Simulation summary

We ran r²SCAN on HgIn2Te2 [Ibam] and found that its atomic volume is 34.3 Å³ per atom.